AsSeCl [C2/m] (at 2 GPa) was studied in PET-MAD-S 1.6+D3(BJ) (machine-learned potential), where its volume equals 23 Å³/atom.

MgBeGe$_{2}$P$_{4}$ [I$\bar{4}$] was studied in PBEsol (remark: without LO-TO splitting), where its top optical phonon equals 533 cm-1.

Within HISS, WP$_{4}$ [C2/m] is found to have a density of states within about 0.2 eV of the Fermi level of 0.204 states/eV per atom.

Within RPA@r2SCAN, VMo$_{3}$ [Fm$\bar{3}$m] is found to have an energy of formation of -0.1 eV/atom.

Cd$_{6}$TeS$_{5}$ [Cm] was studied in HSE06+D3(BJ), where its lowest optical phonon at the zone centre (negative if imaginary) equals 46.86 cm⁻¹.

Within mTASK, InSbSe$_{3}$ [Cmc2$_{1}$] is found to have a hole mass (harmonic mean over directions) of 0.495 m_e.

Within QSGW, InAl2AsP2 [P3m1] is found to have a calculated band gap of 2.4 eV.

BaLaAu$_{2}$Sn$_{2}$ [P$\bar{3}$m1] (+0.5% strain applied along the [0001] axis) was studied in r2SCAN, where its mean transverse strain equals -0.115 %.

Within PBEsol, Lu$_{2}$C$_{3}$N$_{6}$ [R32] ((10$\bar{1}$0) in-plane biaxial strain of +0.75%) is found to have a static permittivity of 9.

scheelite-type strontium molybdate was studied in SOGGA11, where its calculated band gap equals 4.0 eV.

ordered Sn$_{0.25}$Ge$_{0.125}$Si$_{0.625}$ [P3m1] was studied in PBEsol, where its elastic constant C44 equals 35.31 GPa, its Poisson's ratio (Hill average) equals 0.260, its Vickers hardness (empirical estimate) equals 6.109 GPa, its longitudinal speed of sound in a polycrystal equals 5.616 km/s, its transverse speed of sound in a polycrystal equals 3.199 km/s and its elastic Debye temperature equals 368.8 K.

Within HSE06, Ra$_{2}$SrHf$_{2}$O$_{7}$ [I4/mmm] (at the lattice parameters of Ba$_{2}$SrHf$_{2}$O$_{7}$) (remark: without LO-TO splitting) is found to have a top optical phonon of 795 cm-1.

Cs$_{4}$KNaAt$_{6}$ [C2/m] was studied in PBEsol, where its bulk modulus equals 10 GPa.

Within PBEsol, Cd4SeTe3 [Amm2] is found to have a calculated smallest direct gap of 0.337 eV.

Na$_{2}$MgSnSe$_{4}$ [I$\bar{4}$] (P = 1 GPa) was studied in LDA (remark: doubtful: it relaxed to a cell whose proportions differ from the given one's by over 8%), where its volume equals 26 Å³/atom.

ordered MgS$_{0.6}$Te$_{0.4}$ [Imm2] was studied in PBEsol, where its static permittivity equals 8.

Within PBEsol, NbVAl$_{2}$ [I4/mmm] (remark: doubtful: the cell is unstable against strain in DFT) is found to have an elastic constant C11 of 166.4 GPa, an elastic constant C12 of 189.8 GPa, an elastic constant C13 of 107.2 GPa, an elastic constant C33 of 236.5 GPa and an elastic constant C44 of 115.5 GPa.

Within SCAN, MgNa$_{2}$SiSe$_{4}$ [I$\bar{4}$2m] is found to have an energy of formation of -1.0 eV/atom.

Within r2SCAN, Ti5Pd [Cmmm] (+1% uniaxial strain along [100]) is found to have a lattice constant a of 4.454 Å, a lattice constant b of 13.83 Å, a lattice constant c of 3.215 Å, a density of 5.799 g/cm³, a mean distance to the nearest neighbour of 2.733 Å and a shortest distance from Pd to its first shell of neighbours of 2.710 Å.

Within BLYP, Hf$_{4}$IrAu [P4/mmm] is found to have a density of states within about 0.4 eV of the Fermi level of 0.591 states/eV per atom.

ZrZnInAl [Pmmm] was studied in PBEsol, where its energy of formation equals -0.4 eV/atom.

AgHg$_{2}$BSe$_{4}$ [I$\bar{4}$] was studied in mBJ, where its mean electron mass equals 0.10 m_e.

Cu$_{2}$Hg$_{2}$Ga$_{2}$TeS$_{5}$ [P1] was studied in HISS+SOC, where its volume equals 22 Å³/atom.

Cs2ScAlTe4 [C2] (+3% biaxial strain in the (001) plane) was studied in r2SCAN, where its energy relative to the unstrained cell equals 4.771 meV/atom and its mean in-plane stress, positive in tension equals 0.535 GPa.